N12-SX gives Rb$_2$HfF$_6$(11$\bar{2}$0) surface (No. 164) (12.2 Å film) a calculated lowest direct bandgap of 8.022 eV.
DFT-r2SCAN gives a neutral K vacancy (3-fold site) in K7NbAs4 (Pmn21) (24-atom cell, from the pure elements) a formation energy of 1.37 eV.
AM05 gives neutral antisite Na on the Hg sublattice (NaHg) in NaBaHgBi (No. 216) (32-atom cell, from the pure elements) (remark: doubtful: it includes the strain energy of another functional's geometry) a formation energy of 0.65 eV.
DFT-PBEsol predicts that a (100) film of LaPtRhGe2 (about 8 Å thick (on the ordered crystal's own axes), with Ir for the outermost Pt) has a mean nearest-neighbour distance of 2.574 Å, a distance between the outermost atomic planes of 6.910 Å and a substituent–host nearest-neighbor distance in the film of 2.455 Å.
DFT-r2SCAN gives Pd$_2$MnTe$_4$ (No. 141) a density of states within about 0.4 eV of the Fermi energy of 0.618 states/eV per atom, a degree of spin polarisation around E$_F$ of -14.06 % and a max. atomic spin moment m$_s$ of 3.664 μ_B.
r2SCAN+D4 predicts that CdZnSSe(100) surface (No. 31) (8.1 Å film) has a VBM depth below vacuum of 6.22 eV.
DFT-PBEsol predicts that Ir$_7$NiSn$_2$Ge$_2$ (No. 8) has a density of states within about 0.4 eV of the Fermi energy of 0.660 states/eV per atom and a ΔH$_{mix}$ relative to Ir$_7$NiGe$_4$ (C2/m) and Ir$_7$NiSn$_4$ (C2/m) of 7.216 meV per atom.
DFT-r2SCAN gives HfZr2Cr2N5 (C2/m) an isotropic aggregate V$_P$ of 7.268 km/s, a v$_t$ (polycrystal) of 4.243 km/s and a Debye temperature derived from elastic moduli of 630.4 K.
vdW-DF3-opt1 gives V2Mo5 (C2/m) a density of states within about 0.2 eV of the Fermi energy of 0.575 states/eV per atom.
DFT-r2SCAN predicts that Hf$_2$Mo$_2$C$_3$(001) surface (No. 12) (5.2 Å film) has a mean nearest-neighbour distance of 2.091 Å, a slab thickness between the outermost nuclei of 3.335 Å and a minimum atomic pair distance r$_{min}$ of 1.968 Å.
DFT-r2SCAN predicts that substitutional In on the Zn site (InZn) in YRu$_2$Zn$_2$C (No. 123) (12.5% In) has an a-axis lattice constant of 4.083 Å, a cell parameter along the c axis of 5.492 Å, an average distance from the dopant site to its 5 nearest neighbors of 2.615 Å and an atomic volume change ΔΩ/Ω$_0$ of 2.017 %.
DFT-HSE06 predicts that In$_4$AsSb$_3$ (No. 156) has a density of states within about 0.4 eV of the Fermi energy of 0.039 states/eV per atom.